DFT results

## alpha-quartz SiO2 (P3221, #154), Al-F pair (Al_Si–F_O), charge 0
r2SCAN meta-GGA results
average net Bader charge of 3 oxygen atoms at a distance of 2.1 Å from the defect centre: -1.61 e
Bader effective charge of an individual Si atom at a distance of 2.5 Å from the defect center: 3.24 e
Bader effective charge of an individual O atom at a distance of 3.0 Å from the defect center: -1.60 e
Bader effective charge of an individual O atom at a distance of 3.3 Å from the defect center: -1.61 e
Bader effective charge of an individual Si atom at a distance of 3.3 Å from the defect center: 3.23 e
Bader effective charge of an individual O atom at a distance of 3.4 Å from the defect center: -1.61 e